Calculated properties

1. hydroxylated monoclinic HfO2(-111), with 2.3 terminal OH and 2.3 bridging OH per nm², O atom (bonded to H and O, and to Hf of the surface; donating an H bond to O) of intact adsorbed H2O2, coverage 0.76 per nm²: r2SCAN ΔSCF on r2SCAN+rVV10 geometries (remark: its lab check passed, but had no case like this; less sure, as electrons probably drifted into a level that the hole pulls down) O 1s XPS peak position on a binding-energy scale zeroed at the adsorbate-free surface's vacuum level and calibrated with one measured line 538.74 eV, EB(O 1s) − EB(substrate O 1s) 3.53 eV, final-state component of the O 1s CLS (referenced to the substrate line) 1.28 eV